DFT results

A Ga atom (with a share of the trapped electrons; neighbours O at 1.90, 1.95 and 1.97 Å; nearest metal In at 2.76 Å; 1.08 Å from the defect) at an O vacancy (charge 0; the missing O was bonded to 2 In and 1 Ga; nearest metals Ga at 1.1 Å, In at 2.0 Å, In at 3.0 Å, Zn at 3.2 Å and In at 3.6 Å) in amorphous InGaZnO4 (cooled at 270 K/ps) was studied in r²SCAN (remark: a learned potential made the glass; includes a lasting rearrangement of the glass), where its s-electron gain inside the atomic sphere vs. the same atom with no defect equals 0.11.